DFT results

formula; space group; functional; average volume per atom [Å^3/atom]
GaZn2Y3; P4/mmm; hybrid DFT (HSE06); 23